DFT results

With r²SCAN+rVV10, we obtain for AlBaSbSe4 (P21/m) a volume per atom of 29 Å³/atom.